Simulation summary

| crystal | symmetry | case | method | remark | result |
|---|---|---|---|---|---|
| W4Se5Te3 | P3m1 | +2% biaxial strain in the (0001) plane | r2SCAN+D3(BJ) | - | energy relative to the unstrained cell 10.51 meV/atom; mean in-plane stress, positive in tension 3.744 GPa |
| VHf2SSe5 | Cm | on the lattice of VPt2SSe5 | PBEsol+DMFT | - | calculated band gap 0.0 eV |
| AlY3Mg2 | #164 | - | HSE12s | - | calculated band gap 0.0 eV |
| SnMn7 | #225 | - | PET-OMat-S (machine-learned potential) | - | volume 13 Å³ per atom |
| Sn5MgTe6 | #12 | - | DFT-HSE06 | - | lattice constant a 7.707 Å; lattice constant b 13.35 Å; lattice constant c 7.723 Å; density 6.135 g/cm³; mean distance to the nearest neighbour 3.074 Å; β of the conventional cell 109.5 ° |
| PdCs2F3I | #38 | - | DFT-PBEsol | - | formation energy -1.9 eV per atom |
| ordered Mg0.5Hg0.5Te | #31 | [010] axis strained uniaxially by -1.5% | DFT-PBEsol | - | electron effective mass 0.07 electron masses |
| GaAu | #11 | - | DFT-HSE06 | - | density of states within about 0.2 eV of the Fermi level 0.248 states/eV per atom |
| Al2Ca2Te5 | #164 | (0001) plane strained biaxially by -0.8% | HSE06+D3 | - | volume 33 Å³ per atom |
| CoNi2Al8 | P-1 | - | AM05 | - | density of states within about 0.4 eV of the Fermi level 0.365 states/eV per atom |
| PbZn4Te5 | R-3m | at 4 GPa | DFT-r2SCAN | - | lattice constant a 4.054 Å; lattice constant c 50.44 Å; density 7.680 g/cm³; mean distance to the nearest neighbour 2.844 Å; shortest distance from Pb to its first shell of neighbours 3.121 Å; longest distance from Pb to its first shell of neighbours 3.121 Å |
| PtLuCd2 | #63 | - | DFT-PBEsol | - | formation energy -0.6 eV per atom |
| BiBa3As4 | #71 | [001] axis strained uniaxially by +0.75% | DFT-HSE06 | - | density of states within about 0.2 eV of the Fermi level 0.208 states/eV per atom; energy relative to the unstrained cell 0.246 meV/atom; uniaxial stress, positive in tension 0.353 GPa |
| Sn2CuV | #123 | - | DFT (LDA) | not the ground state; doubtful: it includes the strain energy of another functional's geometry | formation energy 0.2 eV per atom |
| CdRb2GeSe4 | #82 | I-4 chemical order, 33% hetero-pairs | optB88-vdW | doubtful: it includes the strain energy of another functional's geometry | energy relative to the I-4 order with 100% unlike pairs 104.2 meV/atom |
| GaNiCo8Nb2 | #156 | - | DFT-PBEsol | - | lattice constant a 4.641 Å; lattice constant c 7.477 Å; density 9.353 g/cm³; mean distance to the nearest neighbour 2.389 Å |